crystal, space group, case, functional, formation energy from the elements [eV atom⁻¹]
Mg5O2(AsO4)2, #2, without spin polarization, r2SCAN+U, -2.4